{"compound": "VSnO4", "space_group": "I41md", "system": "(110) surface, 6.9 Å film", "method": "GAM", "density of states within about 0.2 eV of the Fermi energy [states/eV per atom]": 0.238, "spin polarization around the Fermi energy [%]": 68.06, "max. atomic spin moment ms [μ_B]": 1.600}
{"compound": "In3AuCo (11-20) surface", "space_group": "P3m1", "system": "9.0 Å slab", "method": "optB88-vdW", "density of states within about 0.2 eV of the Fermi energy [states/eV per atom]": 0.557}
{"compound": "TiNb3Hf2C6 (100) surface", "space_group": "C2/m", "system": "9.5 Å slab", "method": "GGA-PBEsol", "remark": "doubtful", "density of states within about 0.2 eV of the Fermi energy [states/eV per atom]": 0.411}
{"compound": "YB6 (110) surface", "space_group": "Pm-3m", "system": "11.5 Å slab", "method": "HISS", "density of states within about 0.2 eV of the Fermi energy [states/eV per atom]": 0.119}
{"compound": "In6Mg2Sr (100) surface", "space_group": "Immm", "system": "4.4 Å slab", "method": "r2SCAN+SOC", "density of states within about 0.2 eV of the Fermi energy [states/eV per atom]": 0.299}
{"compound": "SnRuLi2O6 (100) surface", "space_group": "Pnn2", "system": "9.8 Å slab", "method": "GGA-PBEsol", "density of states within about 0.2 eV of the Fermi energy [states/eV per atom]": 0.289, "spin polarization around the Fermi energy [%]": 92.68, "max. atomic spin moment ms [μ_B]": 1.280}
{"compound": "Fe2Ge", "system": "thin (10-10)-oriented layer, about 11 Å thick, with platinum in place of the outermost iron", "method": "HSE12s", "density of states within about 0.2 eV of the Fermi energy [states/eV per atom]": 0.242, "spin polarization around the Fermi energy [%]": -3.03, "max. atomic spin moment ms [μ_B]": 3.313}
{"compound": "Ca2Pd6Ga", "space_group": "C2/m", "method": "MS-PBEl", "density of states within about 0.2 eV of the Fermi energy [states/eV per atom]": 0.394}
{"compound": "Ta2Hf2C3 (001) surface", "space_group": "C2/m", "system": "5.3 Å slab", "method": "GGA-PBEsol", "density of states within about 0.2 eV of the Fermi energy [states/eV per atom]": 0.670}
{"compound": "Co2CsP2", "space_group": "I4/mmm", "method": "LDA", "density of states within about 0.2 eV of the Fermi energy [states/eV per atom]": 0.545}
{"compound": "Cu3Pt (0001) surface", "space_group": "P6_3/mmc", "system": "8.4 Å slab", "method": "r2SCAN+SOC", "density of states within about 0.2 eV of the Fermi energy [states/eV per atom]": 0.390}
{"compound": "Cu4Ni4Rh (110) surface", "space_group": "I4/mmm", "system": "10.7 Å slab", "method": "WC", "density of states within about 0.2 eV of the Fermi energy [states/eV per atom]": 1.386, "spin polarization around the Fermi energy [%]": -43.14, "max. atomic spin moment ms [μ_B]": 0.565}